{"compound": "Ga8Se7S", "space_group": "P3m1, #156", "method": "PBE+D3(BJ)", "ΔH_f [eV atom⁻¹]": -0.6}
{"compound": "YSn3", "space_group": "Fm-3m, #225", "system": "on the lattice of YCd3", "method": "rev-vdW-DF2", "density of states N(E) averaged over approximately E_F ± 0.2 eV [states/eV per atom]": 0.732, "elastic stiffness coefficient c11 [GPa]": 31.95, "elastic stiffness coefficient c12 [GPa]": 163.8, "elastic stiffness coefficient c44 [GPa]": 16.52}